Crystal; Symmetry; Case; Method; Remark; Result
AlInSc2O6; R3; neutral native O interstitial (O_i), 40-atom supercell, elemental reference states; r2SCAN meta-GGA; -; energy of formation 1.68 eV
SnGe2O6; C2/c; (001) surface plane, 7.9 Å thick layer; r2SCAN meta-GGA; -; "average nearest-neighbor distance ⟨dNN⟩ 1.802 angstrom; separation of the film's two opposite outermost atomic planes 6.920 angstrom; separation of the closest pair of atoms 1.727 angstrom"
Al; -; thin (0001)-oriented layer, approximately 7 Å thick; DFT (PBEsol); -; "cell length a 2.824 angstrom; average nearest-neighbor distance ⟨dNN⟩ 2.824 angstrom; out-of-plane distance between the outermost atoms 4.703 angstrom"
CdI2-type MgI2; P-3m1; 2D form, 1 monolayer; PBE+D3; -; ionisation energy 6.40 eV
YLaO3; P3m1; -; DFT (PBEsol); -; V/N 14.7 A^3/atom
LiAlO2; P41212; neutral Li vacancy, 32-atom cell, from the pure elements; DFT (PBE); doubtful: it includes the strain energy of another functional's geometry; energy of formation 5.21 eV
B1 MnO; -; (110) surface plane, 9.4 Å thick layer; DFT (PBE); not the ground state; "average nearest-neighbor distance ⟨dNN⟩ 2.132 angstrom; separation of the film's two opposite outermost atomic planes 7.664 angstrom; separation of the closest pair of atoms 2.043 angstrom"
GaInScN3; P3m1; (11-20) surface plane, 9.5 Å thick layer; DFT-LDA; doubtful: it includes the strain energy of another functional's geometry; surface energy per unit area 2.09 J m-2